Relaxed structures from a DFT study of Mn on Al's site at the As core of the perfect 60° dislocation in AlAs (F-43m)

They can include metastable forms and reference structures, such as a clean host or a free molecule. Learned potentials proposed many of the starting structures, and made any amorphous part.

The defect in the dipole's cell (Al287As288Mn, net moment 4 μB), relaxed in r2SCAN:
576
Lattice="18.933 -19.7561 -0.9002 22.6942 19.7561 0.4501 0 0 16.0645" pbc="T T T"
As 24.842 -0.417 -0.253
As 23.032 -3.699 -0.007
Al 18.353 -2.885 -0.02
Al 25.342 -2.851 -0.009
As 20.887 -6.99 0.15
Al 23.195 -6.162 0.125
As 16.119 -3.761 0.06
As 30.349 -3.417 0.136
As 20.662 -16.873 0.206
Al 23.026 -16.027 0.203
As 23.199 -13.56 0.231
As 25.618 -10.266 0.222
Al 20.938 -9.453 0.213
As 27.973 -6.91 0.185
Al 16.282 -6.212 0.213
Al 30.309 -5.974 0.239
Al 16.121 -16.072 0.258
As 16.288 -13.618 0.321
Al 18.586 -12.756 0.258
Al 25.553 -12.754 0.252
As 18.635 -10.296 0.261
Al 27.96 -9.425 0.261
Al 14.09 -9.569 0.363
As 14.058 -7.161 0.352
Al 32.883 -2.738 0.427
As 11.783 -10.323 0.514
Mn 11.715 -2.765 0.531
Al 9.489 -6.29 0.632
As 40.488 -0.447 0.607
As 33.479 -0.32 0.591
Al 35.907 0.433 0.603
As 7.173 -7.035 0.729
As 9.511 -3.896 0.782
As 36.504 2.845 0.772
Al 5.138 -2.858 0.859
Al 32.181 3.921 0.947
Al 34.481 7.021 0.897
As 5.697 -0.423 1.02
As 32.166 6.326 1.008
Al 1.217 0.448 1.051
Al 8.077 0.421 1.098
As 8.839 2.796 1.143
As 29.912 3.136 1.137
Al 29.855 10.301 1.113
Al 27.578 7.108 1.211
As 27.546 9.531 1.221
Al 11.338 3.509 1.33
As 11.325 6.036 1.267
As 25.328 6.194 1.32
Al 13.667 6.947 1.322
As 20.681 9.443 1.338
As 13.673 9.462 1.254
Al 16.024 10.28 1.318
Al 22.99 10.284 1.308
As 23.043 12.743 1.329
As 16.091 12.763 1.311
Al 25.346 13.604 1.288
Al 25.461 3.745 1.387
As 18.41 6.148 1.385
Al 20.724 6.98 1.375
Al 18.451 13.566 1.35
As 18.656 16.029 1.403
As 25.514 16.062 1.355
Al 21.03 16.877 1.41
As 16.247 2.831 1.466
As 23.217 2.863 1.484
Al 18.564 3.682 1.482
As 14.395 -0.535 1.583
Al 16.663 0.373 1.635
As 21.367 -0.435 1.738
As 28.258 -0.365 1.736
Al 23.635 0.425 1.714
As 19.53 -3.714 2.015
As 26.625 -3.647 2.045
Al 14.908 -2.983 2.039
Al 21.81 -2.874 1.974
Al 30.235 0.93 2.029
As 24.404 -6.97 2.15
Al 28.972 -2.754 2.086
Al 19.539 -16.037 2.219
Al 22.045 -12.737 2.239
As 22.107 -10.27 2.224
Al 24.434 -9.445 2.221
As 17.432 -7.019 2.229
Al 19.711 -6.171 2.153
Al 26.732 -6.125 2.172
As 17.212 -16.914 2.254
As 19.721 -13.577 2.261
Al 15.19 -12.771 2.346
As 29.123 -10.306 2.289
Al 17.491 -9.471 2.275
As 31.483 -6.878 2.274
As 12.828 -4.095 2.321
As 15.215 -10.337 2.38
Al 12.927 -6.453 2.393
Al 33.866 -6.124 2.406
As 34.031 -3.644 2.439
Al 10.621 -9.547 2.538
Al 36.466 -2.865 2.51
As 10.607 -7.143 2.597
As 37.002 -0.438 2.599
Al 39.385 0.413 2.606
Al 32.649 0.684 2.719
Al 6.044 -6.23 2.751
Al 8.36 -3.118 2.757
As 11.277 -1.127 2.754
Al 35.507 3.77 2.807
As 6.069 -3.795 2.859
As 33.217 3.053 2.938
As 35.586 6.198 2.89
As 2.317 -0.41 3.045
Al 31.028 7.091 3.041
As 8.918 -0.721 3.053
Al 4.691 0.45 3.066
As 5.242 2.882 3.106
Al 7.663 3.662 3.15
As 30.992 9.501 3.097
Al 28.779 3.919 3.166
As 7.781 6.145 3.169
As 28.73 6.327 3.199
Al 10.152 6.932 3.25
Al 12.511 10.35 3.242
Al 26.41 10.313 3.245
As 14.879 6.123 3.347
Al 24.177 7.006 3.332
As 17.193 9.441 3.332
As 24.125 9.457 3.31
Al 19.526 10.267 3.345
As 26.434 12.751 3.282
Al 21.924 13.575 3.347
As 12.637 2.729 3.376
As 26.61 2.908 3.397
Al 14.992 3.636 3.441
As 21.891 6.157 3.387
Al 17.217 6.964 3.38
As 19.595 12.733 3.355
As 22.134 16.034 3.407
Al 24.469 16.916 3.386
Al 13.118 0.283 3.523
As 19.769 2.859 3.511
Al 22.055 3.701 3.481
As 17.872 -0.443 3.699
Al 20.151 0.412 3.705
Al 27.053 0.494 3.704
As 24.823 -0.43 3.767
As 23.03 -3.701 4.012
Al 18.339 -2.877 3.999
Al 25.341 -2.86 4.014
Al 23.196 -6.164 4.144
As 16.099 -3.745 4.084
As 20.662 -16.873 4.217
Al 23.03 -16.032 4.217
As 23.2 -13.564 4.246
As 25.62 -10.269 4.239
Al 20.939 -9.453 4.23
As 20.889 -6.99 4.168
As 27.975 -6.911 4.204
Al 16.269 -6.197 4.233
As 30.362 -3.421 4.165
Al 11.645 -3.155 4.198
Al 16.127 -16.071 4.278
As 16.291 -13.619 4.341
Al 18.587 -12.753 4.276
Al 25.555 -12.758 4.271
As 18.637 -10.294 4.278
Al 27.962 -9.427 4.28
Al 30.314 -5.982 4.258
Al 14.082 -9.545 4.414
As 14.039 -7.128 4.429
Al 32.908 -2.761 4.449
As 11.778 -10.312 4.527
Al 9.469 -6.358 4.623
As 40.483 -0.441 4.601
Al 35.974 0.424 4.636
As 7.149 -7.056 4.736
As 9.432 -3.955 4.726
As 33.595 -0.371 4.683
As 36.515 2.847 4.798
Al 5.163 -2.842 4.899
Al 34.48 7.029 4.919
Al 32.18 3.929 4.984
As 32.165 6.334 5.031
As 5.815 -0.424 5.058
Al 1.226 0.446 5.051
Al 8.247 0.392 5.109
Al 29.849 10.28 5.127
As 8.866 2.799 5.163
As 29.911 3.129 5.154
Al 27.59 7.071 5.234
As 27.546 9.501 5.236
Al 11.36 3.517 5.338
As 11.332 6.042 5.278
As 25.33 6.185 5.336
Al 13.672 6.95 5.335
As 13.676 9.464 5.268
Al 16.026 10.283 5.33
Al 22.992 10.288 5.324
As 23.051 12.748 5.346
As 16.091 12.768 5.32
Al 25.354 13.615 5.303
Al 25.474 3.738 5.409
As 18.411 6.153 5.4
Al 20.724 6.984 5.389
As 20.683 9.446 5.353
Al 18.452 13.57 5.362
As 18.658 16.035 5.412
As 25.535 16.072 5.384
Al 21.034 16.881 5.421
As 16.25 2.848 5.479
As 23.224 2.86 5.502
Al 18.566 3.689 5.496
As 14.372 -0.51 5.597
As 21.356 -0.435 5.75
Al 16.639 0.395 5.656
Al 23.628 0.422 5.74
As 28.267 -0.367 5.756
As 19.525 -3.713 6.027
Al 21.805 -2.874 5.991
Al 30.267 0.906 6.011
As 26.628 -3.649 6.065
Al 14.898 -2.925 6.055
Al 28.975 -2.757 6.111
Al 19.543 -16.035 6.232
As 22.108 -10.269 6.239
Al 24.435 -9.444 6.236
As 17.43 -7.015 6.24
As 24.406 -6.969 6.166
Al 19.71 -6.17 6.168
Al 26.733 -6.126 6.191
As 17.218 -16.913 6.273
As 19.723 -13.576 6.275
Al 22.046 -12.735 6.252
As 29.125 -10.314 6.306
Al 17.493 -9.469 6.291
As 31.484 -6.886 6.293
As 12.693 -3.818 6.325
Al 15.192 -12.778 6.366
As 15.221 -10.346 6.401
Al 12.852 -6.258 6.396
Al 33.869 -6.138 6.425
As 34.04 -3.662 6.462
Al 36.473 -2.871 6.526
Al 10.628 -9.535 6.555
As 10.595 -7.122 6.615
As 37.042 -0.449 6.63
Al 39.407 0.413 6.618
Al 32.665 0.678 6.737
Al 6.06 -6.214 6.768
Al 8.469 -3.098 6.801
Al 35.504 3.77 6.83
As 6.153 -3.772 6.876
As 35.585 6.199 6.909
As 2.331 -0.408 7.043
As 33.216 3.05 6.968
As 9.098 -0.727 7.105
Al 4.718 0.443 7.067
As 5.247 2.878 7.12
Al 31.03 7.093 7.067
As 30.997 9.508 7.115
Al 7.67 3.646 7.171
Al 28.807 3.866 7.241
As 7.786 6.133 7.184
As 28.744 6.288 7.225
Al 26.411 10.326 7.248
Al 10.156 6.922 7.268
Al 24.178 7.006 7.346
As 17.197 9.449 7.346
As 24.129 9.46 7.324
Al 12.512 10.343 7.259
As 26.447 12.766 7.293
As 12.671 2.75 7.367
As 26.616 2.899 7.421
As 14.888 6.141 7.365
As 21.89 6.16 7.401
Al 17.224 6.975 7.396
Al 19.529 10.272 7.36
As 19.597 12.738 7.367
Al 21.927 13.578 7.361
As 22.136 16.037 7.42
Al 24.47 16.919 7.403
As 19.767 2.86 7.525
Al 15.004 3.661 7.452
Al 22.054 3.703 7.495
Al 13.18 0.3 7.562
As 17.861 -0.439 7.711
Al 20.142 0.412 7.716
Al 27.075 0.487 7.741
As 24.835 -0.428 7.783
As 23.031 -3.701 8.025
Al 18.323 -2.875 8.003
Al 25.342 -2.86 8.034
As 16.075 -3.743 8.085
As 20.667 -16.872 8.227
Al 23.031 -16.025 8.223
Al 20.94 -9.453 8.245
As 20.888 -6.991 8.182
As 27.976 -6.914 8.221
Al 16.263 -6.195 8.241
Al 23.195 -6.164 8.159
As 30.365 -3.427 8.182
Al 16.129 -16.074 8.297
As 23.202 -13.559 8.257
Al 18.588 -12.754 8.291
Al 25.556 -12.756 8.279
As 18.638 -10.295 8.292
As 25.621 -10.268 8.253
Al 27.963 -9.429 8.295
Al 30.315 -5.983 8.274
As 16.293 -13.621 8.36
Al 14.067 -9.513 8.399
As 14.009 -7.081 8.379
Al 11.639 -3.055 8.409
As 11.175 -0.661 8.437
As 11.774 -10.312 8.543
Al 32.91 -2.769 8.464
As 40.499 -0.448 8.606
Al 9.462 -6.375 8.658
As 33.607 -0.384 8.693
Al 35.988 0.419 8.653
As 7.143 -7.057 8.758
As 9.45 -3.981 8.787
As 36.515 2.845 8.817
Al 5.174 -2.846 8.908
Al 34.475 7.026 8.938
Al 1.222 0.449 9.042
Al 32.161 3.908 9.018
As 5.775 -0.429 9.091
Al 8.222 0.343 9.109
As 32.162 6.319 9.052
Al 29.845 10.283 9.142
As 8.86 2.763 9.181
As 29.928 3.041 9.231
Al 27.574 7.098 9.225
As 27.538 9.521 9.238
Al 11.355 3.479 9.331
As 11.332 6.019 9.295
As 25.328 6.181 9.346
As 13.674 9.461 9.287
Al 16.025 10.277 9.347
Al 22.994 10.29 9.339
As 16.093 12.758 9.338
Al 25.356 13.61 9.318
Al 25.474 3.729 9.431
As 18.413 6.156 9.417
Al 13.666 6.946 9.351
Al 20.727 6.986 9.406
As 20.684 9.449 9.369
As 23.051 12.75 9.361
Al 18.452 13.564 9.378
As 18.66 16.026 9.427
As 25.544 16.067 9.394
Al 21.033 16.877 9.432
As 16.251 2.849 9.495
As 23.22 2.861 9.513
Al 18.568 3.692 9.513
As 14.415 -0.516 9.668
Al 16.674 0.397 9.698
Al 23.618 0.422 9.744
As 21.35 -0.436 9.755
As 28.281 -0.38 9.776
As 19.519 -3.713 10.029
Al 21.801 -2.875 9.999
As 26.624 -3.655 10.082
Al 14.938 -2.933 10.099
Al 28.97 -2.752 10.122
Al 19.549 -16.038 10.245
As 17.423 -7.016 10.248
As 24.404 -6.973 10.181
Al 19.704 -6.17 10.178
Al 26.73 -6.128 10.207
As 17.229 -16.918 10.285
As 19.727 -13.578 10.29
Al 22.049 -12.736 10.267
As 22.109 -10.271 10.254
As 29.124 -10.316 10.321
Al 17.488 -9.469 10.301
Al 24.435 -9.447 10.251
As 31.483 -6.885 10.312
Al 15.185 -12.761 10.373
As 15.206 -10.32 10.396
Al 12.884 -6.334 10.419
Al 33.87 -6.144 10.44
As 12.773 -3.921 10.37
Al 30.204 0.905 10.444
As 34.048 -3.672 10.472
Al 36.479 -2.872 10.539
Al 10.629 -9.539 10.577
As 10.602 -7.132 10.642
As 37.082 -0.458 10.63
Al 39.433 0.407 10.626
Al 6.055 -6.226 10.794
Al 32.714 0.645 10.761
As 6.136 -3.786 10.898
Al 8.449 -3.122 10.851
Al 35.501 3.765 10.85
As 35.585 6.199 10.925
Al 4.62 0.464 11.044
As 33.213 3.039 10.996
As 2.267 -0.406 11.053
As 5.233 2.884 11.13
Al 31.019 7.107 11.074
As 30.996 9.518 11.129
As 8.964 -0.724 11.222
Al 7.66 3.654 11.168
Al 28.78 3.959 11.194
As 7.781 6.138 11.193
As 28.714 6.364 11.221
Al 10.155 6.918 11.276
As 24.128 9.46 11.339
Al 12.51 10.344 11.276
Al 26.413 10.318 11.268
As 26.442 12.758 11.313
As 12.658 2.752 11.399
As 26.627 2.886 11.426
As 14.885 6.139 11.381
As 21.894 6.162 11.417
Al 17.223 6.974 11.413
Al 24.182 7.008 11.358
As 17.195 9.448 11.365
Al 19.528 10.271 11.377
As 19.593 12.737 11.386
Al 21.923 13.576 11.377
As 22.126 16.036 11.435
Al 24.459 16.914 11.407
As 19.772 2.864 11.542
Al 15.007 3.66 11.472
Al 22.058 3.705 11.509
Al 13.266 0.351 11.64
As 17.898 -0.436 11.739
Al 20.171 0.418 11.738
Al 27.045 0.444 11.731
As 24.795 -0.431 11.788
As 23.023 -3.705 12.036
Al 18.354 -2.873 12.024
Al 25.332 -2.856 12.042
As 16.118 -3.75 12.109
As 20.662 -16.873 12.249
Al 23.026 -16.026 12.242
As 20.885 -6.993 12.192
As 27.978 -6.91 12.236
Al 23.192 -6.166 12.172
As 30.373 -3.41 12.195
Al 16.138 -16.073 12.305
As 23.2 -13.56 12.276
Al 18.591 -12.756 12.304
Al 25.555 -12.756 12.295
As 18.637 -10.297 12.302
As 25.62 -10.268 12.269
Al 20.939 -9.455 12.258
Al 27.963 -9.426 12.31
Al 16.273 -6.202 12.26
Al 30.317 -5.971 12.292
As 11.23 -0.867 12.279
As 16.296 -13.62 12.36
Al 14.077 -9.515 12.424
As 14.024 -7.09 12.424
Al 11.708 -3.275 12.468
Al 32.938 -2.762 12.473
As 11.782 -10.298 12.566
As 40.476 -0.445 12.645
Al 9.463 -6.397 12.693
As 33.721 -0.409 12.691
Al 36.051 0.408 12.659
As 7.141 -7.068 12.781
As 9.446 -4.005 12.828
As 36.532 2.84 12.827
Al 5.139 -2.86 12.92
Al 32.155 3.963 13.02
Al 34.483 7.043 12.952
As 5.612 -0.415 13.067
Al 1.203 0.45 13.078
Al 7.955 0.425 13.113
As 32.166 6.364 13.06
As 8.823 2.78 13.189
As 29.872 3.242 13.206
Al 29.844 10.274 13.163
Al 30.326 0.861 13.31
As 11.325 6.024 13.312
Al 27.576 7.094 13.259
As 13.673 9.46 13.303
As 27.536 9.516 13.268
Al 25.348 13.605 13.335
Al 11.338 3.49 13.362
Al 25.474 3.733 13.418
As 18.415 6.158 13.433
As 25.327 6.183 13.363
Al 13.665 6.945 13.369
Al 20.729 6.986 13.421
As 20.684 9.448 13.385
Al 16.024 10.279 13.366
Al 22.993 10.287 13.355
As 23.045 12.746 13.377
As 16.089 12.761 13.36
Al 18.448 13.566 13.397
As 18.652 16.03 13.45
As 25.516 16.062 13.406
As 16.255 2.853 13.515
As 23.222 2.862 13.529
Al 18.572 3.695 13.529
Al 21.025 16.879 13.452
As 14.459 -0.508 13.7
Al 16.709 0.406 13.716
As 21.364 -0.436 13.784
As 28.267 -0.339 13.775
Al 23.63 0.423 13.768
Al 21.81 -2.875 14.019
As 19.532 -3.718 14.054
As 26.623 -3.644 14.089
Al 14.932 -2.963 14.096
Al 28.96 -2.716 14.116
As 24.403 -6.969 14.196
Al 19.712 -6.175 14.194
Al 26.73 -6.12 14.219
As 17.222 -16.913 14.306
Al 19.546 -16.038 14.268
As 19.723 -13.577 14.308
Al 22.046 -12.736 14.285
As 22.106 -10.269 14.271
As 29.123 -10.313 14.337
Al 17.494 -9.476 14.317
Al 24.433 -9.445 14.267
As 17.434 -7.024 14.265
As 31.482 -6.883 14.327
Al 15.19 -12.785 14.382
As 15.222 -10.352 14.402
Al 12.904 -6.297 14.466
Al 33.867 -6.134 14.463
As 12.793 -3.893 14.522
As 34.034 -3.66 14.508
Al 10.634 -9.526 14.601
Al 36.468 -2.869 14.564
Al 32.546 0.671 14.588
As 10.623 -7.119 14.675
As 37.048 -0.451 14.691
Al 39.411 0.411 14.674
Al 6.05 -6.227 14.812
As 11.131 -0.9 14.822
Al 35.485 3.757 14.845
As 6.121 -3.791 14.901
Al 8.432 -3.111 14.882
As 35.584 6.189 14.932
As 33.2 3.023 14.969
As 8.764 -0.66 15.104
As 2.261 -0.409 15.088
Al 4.611 0.469 15.101
Al 31.023 7.108 15.096
As 5.228 2.886 15.152
Al 7.652 3.662 15.19
Al 28.762 3.932 15.237
As 7.777 6.144 15.215
As 31.002 9.52 15.152
As 28.724 6.344 15.26
Al 10.15 6.922 15.295
Al 12.509 10.346 15.291
Al 26.409 10.32 15.29
As 26.437 12.758 15.331
As 12.656 2.789 15.433
As 26.598 2.917 15.448
As 14.888 6.143 15.398
As 21.891 6.16 15.434
Al 17.225 6.975 15.43
Al 24.179 7.005 15.375
As 17.196 9.449 15.382
As 24.126 9.457 15.357
Al 19.528 10.27 15.394
As 19.592 12.735 15.403
Al 21.92 13.574 15.394
Al 24.447 16.912 15.428
Al 15.013 3.665 15.496
Al 22.057 3.705 15.524
As 22.118 16.033 15.452
Al 13.147 0.365 15.589
As 19.771 2.86 15.559
Al 27.081 0.511 15.73
As 17.908 -0.448 15.754
Al 20.173 0.415 15.758
